First-principles data

crystal  space group  method  absorption of a small sphere in water (400 to 700 nm) [μm²/μm³]  absorption of a small sphere in water (700 to 1350 nm) [μm²/μm³]
NiTiB  Cmcm  r2SCAN  11  5.0
Fe6Ge2B  P-62m  r2SCAN  15  3.9
In2Au2Ag7  C2/m  r2SCAN  24  1.9
Ga2BaAs  Cm  r2SCAN+rVV10  10  3.1
AgZnIn4  P4/mmm  r2SCAN  8.1  2.1
BaPdAgSn2  P4/nmm  r2SCAN  33  6.0
SnZrHf2N  Cmcm  r2SCAN  16  5.8
MnAcBaO4  I4mm  r2SCAN+U  3.8  15
AuPdHf  I4mm  r2SCAN  8.9  7.8
IrRuMnTa  F-43m  r2SCAN  6.8  4.0
Ir2Ce3B2N3  I4/mmm  r2SCAN  12  7.5
La2PtGa7  P-4m2  r2SCAN  13  3.8